compound	symmetry	case	theory	distance from Sn to its nearest atom (at the core, charge +1) [Å]	Löwdin charge of Sn (at the core, charge +1) [e]	distance of its best site from the core's centre (charge +1) [Å]	excess Voronoi volume of its best site in the clean core (charge +1) [%]
cubic GaAs (gallium monoarsenide)	F-43m, no. 216	Sn substituting for Ga at an undissociated screw dislocation, Burgers vector 1/2⟨110⟩, line along ⟨110⟩, core structure: glide set, reconstructed with a double period, one defect per 16.0 Å of line	r2SCAN	2.59	0.36	1.2	5.5